We ran rVV10 on Pb2SSe [Pmn21] (remark: doubtful) and found that its electron effective mass is 0.14 m₀.

We ran HSE06+D3(BJ) on a sheet of InGaS2 (double layer, interlayer rotation 180°, S–S eclipsed across the interface) (remark: doubtful) and found that its CBM depth below vacuum is 3.88 eV.

We ran PET-OMAD-S (machine-learned potential) on TiMo2RuCN [Pmm2, orthorhombic] ((2,2) superlattice) and found that its compression modulus is 245 GPa.

We ran GGA-PBEsol on NbSb2 [C2/m, monoclinic] and found that its formation enthalpy is -0.33 eV atom⁻¹.

When IrNi3 [R-3m, rhombohedral] is calculated with r2SCAN+rVV10, the density of states N(E) averaged over approximately E_F ± 0.4 eV is 1.159 states/eV per atom, the spin polarization ratio near the Fermi energy is -55.94 % and the largest local spin magnetic moment μ_spin is 0.923 μB.

We ran PET-OMAD-S (machine-learned potential) on PbSiSnGe [Pm, monoclinic] ((2,2) superlattice) and found that its formation enthalpy is 0.23 eV atom⁻¹.

When Ag2CuSn [Pm, monoclinic] is calculated with r²SCAN (remark: doubtful: it includes the strain energy of another functional's geometry), the formation enthalpy is 0.09 eV atom⁻¹.

We ran HSEsol on a sheet of BiAsSe2Te (two layers, turned 180°, Te over Bi) (remark: doubtful) and found that its CBM depth below vacuum is 5.38 eV.

When a sheet of SnS2 is calculated with PET-OMat-S (machine-learned potential) (remark: doubtful: it includes the strain energy of another functional's geometry), the formation enthalpy is -0.39 eV atom⁻¹.

We ran LDA on Cu2PdSn [Pmn21, orthorhombic] (remark: doubtful: it includes the strain energy of another functional's geometry) and found that its formation enthalpy is -0.22 eV atom⁻¹.

When GdScO3 [P-3m1, trigonal] ((4,4) superlattice) is calculated with GGA-PBE, the formation enthalpy is -3.35 eV atom⁻¹.

We ran SevenNet-0 (machine-learned potential) on LaCeCu2Sn2 [P-3m1] (1 + 1 superlattice) and found that its compression modulus is 60 GPa.

We ran GGA-PBE on PtPdTe4 [P2/m, monoclinic] (remark: doubtful: it includes the strain energy of another functional's geometry) and found that its formation enthalpy is -0.35 eV atom⁻¹.

We ran r2SCAN+rVV10 on a sheet of MoSe2 (bilayer, parallel stacking, Se over Mo) (remark: doubtful) and found that its ionization potential (IP) is 5.28 eV.

We ran GGA-PBEsol on HfZrW2C2 [P3m1, trigonal] ((2,2) superlattice) and found that its formation enthalpy is -0.43 eV atom⁻¹.

We ran GGA-PBE on NiVPt [P4/nmm, tetragonal] ((1,1) superlattice) and found that its density of states N(E) averaged over approximately E_F ± 0.4 eV is 1.089 states/eV per atom, its spin polarization ratio near the Fermi energy is 28.58 % and its largest local spin magnetic moment μ_spin is 0.493 μB.

When TaNbS2Se2 [P3m1] (4 + 4 superlattice) is calculated with PBE+rVV10L (remark: doubtful), the density of states N(E) averaged over approximately E_F ± 0.4 eV is 0.652 states/eV per atom.

We ran r2SCAN+rVV10 on WMoSe2Te2 [P3m1] and found that its electron effective mass is 0.52 m₀.

When a sheet of Ge2P2Te (double layer, interlayer rotation 180°, P–P eclipsed across the interface) is calculated with PBE+D3, the density of states N(E) averaged over approximately E_F ± 0.2 eV is 0.250 states/eV per atom.

As measured, LiNbO3 (R3c) has an optical gap of 3.72 eV (single crystal, undoped). We ran GGA-PBEsol on ferroelectric LiNbO3 [R3c, rhombohedral] and found that its calculated E_g is 3.46 eV.

When La2Pt2SiGe [Pmm2, orthorhombic] ((2,2) superlattice) is calculated with GGA-PBE, the formation enthalpy is -1.13 eV atom⁻¹.

When CuAu-I-type Ga2AsSb is calculated with PET-OMat-S+D3(BJ) (machine-learned potential), the average volume per atom is 25.8 Å³/atom.

We ran EAM (force field) on PdAu [P-6m2, hexagonal] and found that its average volume per atom is 15.9 Å³/atom.

When V3Mn3SnPb [P3m1] (2 + 2 superlattice) is calculated with PET-OMat-S (machine-learned potential), the average volume per atom is 14.8 Å³/atom.

We ran LDA on a sheet of ZrS2 (two layers, turned 180°, S over Zr) (remark: doubtful) and found that its ionization potential (IP) is 6.55 eV.

We ran GGA-PBE on FeNiB2 [Pmc21, orthorhombic] (remark: doubtful: it includes the strain energy of another functional's geometry) and found that its formation enthalpy is -0.31 eV atom⁻¹.

We ran RPBE on Cs2V2I3Br3 [P-3m1] (2 + 2 superlattice) (remark: not the ground state; doubtful) and found that its hole conductivity effective mass (directional harmonic mean) is 3.415 m₀.

We ran LDA on 2H-WSe2 [P63/mmc, hexagonal] and found that its electron effective mass is 0.43 m₀.

We ran HSE06 on In3NAs2 [Imm2] and found that its calculated E_g is 0.00 eV.

When MgCdHg2Te4 [Pc, monoclinic] ((2,2) superlattice) is calculated with GGA-PBE, the electron effective mass is 0.03 m₀.

We ran MEAM (force field) on MnFeCoNi2 [Pm] (1 + 1 superlattice) and found that its average volume per atom is 11.4 Å³/atom.

When AgPb [P4/nmm, tetragonal] ((2,2) superlattice) is calculated with GGA-PBEsol, the ⟨ρλ⟩ (orientational average) is 10.09 10⁻¹⁶ Ω m², the (ρλ)_ab is 9.400 10⁻¹⁶ Ω m², the ρλ product along [001] is 11.84 10⁻¹⁶ Ω m², the ν_H is 0.395, the v_L (polycrystal) is 2.616 km/s and the shear sound speed (polycrystalline) is 1.092 km/s.